| crystal | space group | system | functional | remark | result |
|---|---|---|---|---|---|
| bare Ta(110) | - | ordered monolayer of the carboxylic acid C13H10O2 (R-COOH → RCOO* + ½ H2, R = biphenyl-4-yl) | optB88-vdW on rev-vdW-DF2 geometries | not checked against measurements; a small difference, which magnifies errors; at one density or more, a carboxylate has bent over, and binds through its carbon too | differential reaction energy per molecule from 3.72 to 4.35 molecules/nm² (negative = favorable) -3.9 eV; differential reaction energy per molecule from 4.35 to 5.21 molecules/nm² (negative = favorable) -1.0 eV |
| bare cubic TaN(100), distorted | - | C atom (bonded to 3 H and C; one of 4 alike) of intact adsorbed Zr(NEtMe)4, coverage 0.65 per nm² | r2SCAN on r2SCAN+rVV10 geometries | the thin slab distorts; the surface is metastable, as it has a lower form | Bader charge on C in the ground state 0.06 e; CLS_max − CLS_min for C 1s over like atoms (initial state) 0.24 eV |
| amorphous Ga2O3 | - | O atom (bonded to 3 Ga; 3.10 Å from the defect) at an O vacancy with one H 2.3 Å away (charge -1; as H on metal; the missing O was bonded to 3 Ga; the metals nearest to the vacant site are Ga at 1.0 Å, Ga at 1.7 Å, Ga at 3.0 Å, Ga at 3.5 Å and Ga at 3.6 Å) | r2SCAN | not checked against measurements; a learned potential made the glass; metals trap two of the electrons; includes a lasting rearrangement of the glass; without the cell's charged background, about 0.2 eV higher per unit of positive charge; with the core hole its sign may differ | initial-state ΔBE(O 1s) vs. the O mean in the defect-free film -0.36 eV; initial-state O 1s core-level binding energy shift relative to the same atom in the defect-free structure -0.35 eV |
| reaction MoCp2Cl2* → Mo(cyclo[CCHCHCHCH])CpCl2* + H* on Mo(110) precovered with 6.8 Cl per nm² | - | A = 1.75 nm² | optB88-vdW//rev-vdW-DF2 | the same calculation in rev-vdW-DF2 missed its lab check on clean surfaces' barriers; any barrier to entering the layer is left out | apparent activation energy relative to the gas-phase reactant -0.86 eV |
| a 4-layer stack of GaS in AbbA CaaC BccB CbbC stacking | - | sites lettered from the bottom, anions in capitals | optB86b-vdW | not checked against measurements | mean electrostatic potential at the atomic positions in layer 2 referenced to that in layer 1 (bottom layer counted first) 21.6 mV; mean electrostatic potential at the atomic positions in layer 3 referenced to that in layer 2 (bottom layer counted first) 16.1 mV; mean electrostatic potential at the atomic positions in layer 4 referenced to that in layer 3 (bottom layer counted first) -6.8 mV |
| shorted FeCAP made of (001)-oriented Pca21 ZrO$_{2}$ and Mo(110) electrodes | - | 8 cation planes thick, bcc Mo strained to fit the film, abrupt single-domain model, polarization counted from cubic fluorite, with 1/2 N added for each outermost cation at its top interface, polarized toward the top interface | r2SCAN+rVV10 | not checked against measurements | zero-field OOP polarization of the mid-film geometry (ref. cubic fluorite) 47.6 μC/cm²; electric displacement at the centre of the film 46.1 μC/cm²; strain normal to the interface at the film's mid-thickness, taking bulk with the same in-plane lattice as zero 0.1 %; average out-of-plane polar cation–anion displacement in the bulk 0.29 Å |
| TaH$_{2}$Br$_{3}$ + SiH$_{4}$ → TaH$_{3}$Br$_{2}$ + SiH$_{3}$Br (gas-phase ligand exchange) | - | - | PBE0-D3(BJ)//ωB97X-D3(BJ) | not checked against measurements; the saddle lies below the separated products | activation enthalpy ΔH‡ at 298 K for the singlet pathway from isolated reactants 69.3 kJ mol⁻¹ |
| amorphous indium gallium oxide with an atomic In:Ga ratio of 2:1 | - | In atom (bonded to 5 O; to 6 O without the defect; 2.60 Å from the defect) at interstitial H (charge -1; as H on metal; nearest metals Ga at 1.6 Å, In at 2.1 Å, In at 2.6 Å, In at 3.2 Å and In at 3.5 Å) | HSE06 on r2SCAN geometries | such values missed their lab check, which had only other elements; a learned potential made the glass; usually not the lowest form at this charge; the sign means little, as η is near 1 | ¹¹⁵In quadrupolar coupling constant C_Q -334 MHz |
| Cu diffusion along the Σ13 (510)[001] symmetric tilt grain boundary in fcc Al | - | - | r2SCAN | this method missed its lab check; may depend on the cell's width | activation energy for migration of the Cu interstitial or interstitialcy along [1$\bar{5}$0] 1.58 eV |
| water-induced splitting of the Si–N linkage of SiF$_{3}$-N(SiH$_{3}$)$_{2}$ (a molecular model of silicon nitride) in aqueous media | - | no added explicit water, 1 mol L⁻¹ etchant, associative reaction path | PBE0-D3(BJ)/SMD//B3LYP-D4 | this method missed its lab check | product-complex free energy at 25 °C, referenced to the free reactants -14.6 kJ mol⁻¹ |
| metal-insulator-metal stack (amorphous Al$_{2}$O$_{3}$, TaN(001) electrodes) | - | Al atom (bonded to 5 O at 1.82 to 2.05 Å; 3.1 Å into the amorphous Al2O3 from the electrode's outer plane) in a stack | LAK ΔSCF on r2SCAN geometries | atoms' shifts narrowly missed their lab check; one small model of the interface; the stack has a lower, rebuilt form; the shift's zero is unsure by a few tenths of an eV; the frozen core made Al's shifts 12% off in test molecules | Al 2p binding energy shift relative to the average in amorphous Al$_{2}$O$_{3}$ at 3 to 5.5 Å from the metal 0.39 eV |
| tetragonal ZrO$_{2}$:Ge,Ce (P42/nmc, 3.12% Ge and 3.12% Ce relative to all cations) | - | fully relaxed Zr$_{30}$GeCeO$_{64}$ supercell, one special quasi-random structure | r2SCAN+rVV10 | this method missed its lab check | energy referenced to the polar Pca21 structure -10.1 meV per formula unit |
| gaseous Zn(iPr) | - | name: isopropylzinc | binary-encounter-Bethe (BEB) theory on G0W0 levels//ωB97X-D3(BJ) | not checked against measurements | electron ionization (EI) cross-section peak energy 74 eV |
| cubic indium monophosphide | No. 216 | $\mathrm{N_{i}}$ diffusion, path: the lowest for long-range travel, charge +1 | r2SCAN | a change of spin could lower the barrier; a rival form or path lies close; this method missed its lab check | lowest principal component of the activation elastic dipole tensor, transition state minus the orientation average of the ground state (positive if the crystal expands) -5.0 eV; middle eigenvalue of ΔP = P$_{saddle}$ − ⟨P$_{ground}$ state⟩, with ⟨ ⟩ the average over orientations (positive for lattice expansion) -2.4 eV; max. principal value of the migration dipole tensor, transition state minus orientational average of the ground state (> 0 for expansion) 4.3 eV |
| amorphous indium zinc oxide with an atomic In:Zn ratio of 1:2 | - | Zn atom (bonded to 5 O; 3.53 Å from the defect) at an O vacancy (charge 0; the missing O was bonded to 3 In and 2 Zn; nearest metals Zn at 1.6 Å, In at 1.9 Å, In at 2.4 Å, Zn at 2.4 Å and In at 2.7 Å) | LAK on r2SCAN geometries | such values missed their lab check; a learned potential made the glass; includes a lasting rearrangement of the glass | ⁶⁷Zn quadrupole coupling constant (C_Q) -7.6 MHz |
| β-Si$_{3}$N$_{4}$(0001) with NH$_{2}$ and NH coverages of 6.0 and 6.0 nm⁻² | - | band of the rock of NH2 bonded to Si (the 3rd highest in wavenumber of 3 such; one mode per cell) at the reacting site after the step N-H* + Hf(NEtMe)4 → N-Hf(NEtMe)3* + HNEtMe, simulation cell of 1.5 nm² | r2SCAN+rVV10 | the product may have lower forms | contribution of the assigned motion to the band 67 % |
| shorted TiC/PbZr$_{0.5}$Ti$_{0.5}$O$_{3}$/TiC ferroelectric capacitor (tetragonal P4mm film, all layers (001)-oriented) | - | 17 cation planes thick, ending in (Zr,Ti)O2, ordered alloy, rock-salt TiC strained to fit the film, abrupt single-domain model | r2SCAN+rVV10 | not checked against measurements | algebraically smaller principal strain of the electrode made commensurate with the film (compression negative) -7.7 %; highest eigenvalue of the in-plane strain tensor of the electrode matched to the film (tension positive) -7.7 % |
| vanadium disilicide (VSi$_{2}$) | No. 180 | freestanding (10$\bar{1}$1) thin film (t = 0.41 nm), atomic layers: 9, termination: Si on both faces, as-cut spacing to next Si layer: 0.60 Å | RPBE on rescaled r2SCAN geometries | - | N(E$_{F}$) 0.523 states/(eV atom) |
| SiH3Cl adsorbed on Si-terminated tetragonal MoSi2(112) precovered with 5.6 I per nm² | - | 1.24 nm² cell | optB88-vdW//rev-vdW-DF2 | the same calculation in rev-vdW-DF2 missed its lab check on clean surfaces; the surface itself rearranges | adsorption energy (negative values indicate binding) -0.29 eV; E$_{ads}$ − E$_{ads}$(clean surface), positive if weaker 0.11 eV |
| product-side complex on the gas-phase ligand-exchange pathway from ReCl$_{5}$ + AlI$_{3}$ to ReCl$_{4}$I + AlClI$_{2}$ | - | on the triplet surface | PW6B95-D3(BJ)//ωB97X-D3(BJ) | not checked against measurements; strong spin-orbit coupling is left out | H(298 K) − ΣH(free reactants, 298 K) -121.7 kJ mol⁻¹ |
| amorphous CaMgSi2O6 | - | reaction Ca-O + NH3 → Ca-NH2 + H-O of one molecule with one Ca-O bond, at one 2.38 Å bond picked for a low transition state, with the attacked Ca bonded to 5 O, and the leaving O to 1 Si and 3 Ca at angles of 112°, 118° and 136° to the bond | PBE0-D3(BJ) on r2SCAN+rVV10 geometries | a learned potential made the glass | theoretical zone-center band gap of the bare supercell before adding the molecule 6.69 eV; theoretical zone-centre energy gap of the cell before the neighbouring molecule reacts 6.66 eV; theoretical E$_{LUMO}$ − E$_{HOMO}$ at Γ for the TS cell 5.39 eV; theoretical product-state energy gap of the cell at the Gamma point 5.60 eV |
| Ti | P63/mmc | S migration by the interstitial mechanism, at the highest saddle for diffusion within the (001) plane, S next to 6 Ti, host Ti displaced off the lattice sites | r2SCAN | - | net Bader charge of sulfur -1.86 e; Bader atomic volume of sulfur 20.0 Å^3 |
| wurtzite gallium mononitride | - | indium–fluorine complex ($\mathrm{In_{Ga}}$–$\mathrm{F_{N}}$), most favourable atomic arrangement for each defect charge | DD-r2SCAN | not checked against measurements | relaxation volume of the defect with charge +2, electron chemical potential at the VBM 12.7 Å^3; relaxation volume (charge state +2, electron reservoir at the CBM) 24.7 Å^3; dΔE_f/dε for (001) in-plane biaxial strain (positive in tension), q = +2, ε$_{F}$ = 0 at the VBM -313 meV/%; strain derivative of the defect formation energy for uniaxial stress along [100] (tensile strain positive), charge state +2, E$_{F}$ at the VBM, minimum over defect orientations -120 meV/%; max ∂E$_{form}$/∂ε for [100] uniaxial stress, tension positive, maximum taken over orientations, charge state q = +2, ε$_{F}$ = VBM -98 meV/% |
| dissociation Al(CH$_{3}$)$_{2}$Cl* → Al(CH$_{3}$)$_{2}$* + Cl* on the mixed Al/Ni-terminated NiAl(110) surface precovered with 2.4 dmap per nm² | - | 1.64 nm² cell, dmap: 1-dimethylamino-2-propoxide | harmonic transition-state theory on r2SCAN+rVV10//rev-vdW-DF2 | the same calculation in rev-vdW-DF2 missed its lab check on clean surfaces' barriers; the layer has a lower arrangement that the search missed; any barrier to entering the layer is left out; may be too fast, as any rise to the separated fragments isn't counted | decadic logarithm of the reactive sticking coefficient at 300 °C in the absence of blocking by the layer -1.4 |
| HCHO* dissociation to CH$_{2}$* + O* on O/Ru(0001) with an initial coverage of 11.8 O atoms/nm² | - | A = 1.02 nm² | r2SCAN+rVV10//rev-vdW-DF2 | not checked against measurements | reaction energy relative to isolated adsorbed species, without coadsorbate interactions -0.04 eV |
| H-capped Ge(100)-(2×1) dimer surface, one H per dimer atom, after F substitution of 0.8 H per square nanometre | - | removal of one surface atom as GeF(g), cell area 1.28 nm² | HSE06//r2SCAN+rVV10 | not checked against measurements; an upper bound | removal energy at the easiest site found, with any ligands taken from the surface 4.86 eV |
| monoclinic hafnium(IV) oxide | No. 14 | yttrium–niobium complex ($\mathrm{Y_{Hf}}$–$\mathrm{Nb_{Hf}}$), charge +1, spin 1/2, about C1 symmetry, nucleus: O with 3 Hf at 2.03 to 2.16 Å, 2.74 Å from the atom with the most spin | r2SCAN on HSE06 geometries | - | e²qQ/h for ¹⁷O -1.44 MHz; N↑ − N↓ in the atom's Voronoi cell 0.082 electrons |
| shorted FeCAP made of (111)-oriented Pca21 ZrO$_{2}$ and Ru(0001) electrodes | - | 6 cation planes thick, hcp Ru strained to fit the film, abrupt single-domain model, polarization counted from cubic fluorite, with 1 O added for each outermost cation at its top interface, polarized toward the top interface | PBEsol with a finer k-mesh on r2SCAN+rVV10 geometries | the same calculation in HSE06 missed its lab check | electron SBH at the interface on the tail side of the polarization vector 1.38 eV; electron SBH at the interface on the head side of the polarization vector 1.81 eV; hole Schottky barrier height with polarization pointing away from the interface 2.44 eV; hole Schottky barrier height with polarization pointing toward the interface 2.01 eV |
| gaseous Sc(NH2)(OEt)2 | - | name: amidodiethoxoscandium | ωB97M-V//ωB97X-D3(BJ) | - | cation energy change on optimisation from the neutral molecule's geometry -0.67 eV |
| elementary step CH$_{3}$NH* → CH$_{3}$* + NH* over Al/Cu-terminated CuAl$_{2}$(101) (θ phase) | - | - | RPBE//rev-vdW-DF2 | - | activation energy (E$_{a}$) relative to the adsorbed reactant state 2.09 eV |
| bare W(110) | - | surface W atom (bonded to 10 W, and to Si of the adsorbate; level with the adsorbate-free surface's top heavy atom) beside reacted SiH2 (split into Si (on W) and 2 × H (on W)), coverage 0.88 per nm² | r2SCAN ΔSCF on r2SCAN+rVV10 geometries | its lab check passed, but had no case like this; other products may be lower | BE(W 4f7/2) relative to the Fermi edge with single-line experimental calibration 31.05 eV; XPS chemical shift of W 4f7/2 from the substrate component -0.34 eV; initial-state contribution to the substrate-referenced tungsten 4f7/2 binding-energy shift -0.28 eV; final-state (screening) contribution to the W 4f7/2 binding energy shift from the substrate line -0.06 eV |
| amorphous gallium zinc oxide with an atomic Ga:Zn ratio of 1:2 | - | Zn atom (bonded to 5 O; 3.91 Å from the defect) at an O vacancy holding two H (charge +2; as one H on metal and a hydroxyl; the missing O was bonded to 1 Ga and 3 Zn; nearest metals Ga at 1.7 Å, Zn at 2.3 Å, Zn at 2.8 Å, Zn at 3.0 Å and Zn at 3.4 Å) | HSE06 on r2SCAN geometries | such values missed their lab check; a learned potential made the glass | ⁶⁷Zn quadrupole coupling constant (C_Q) -23.8 MHz |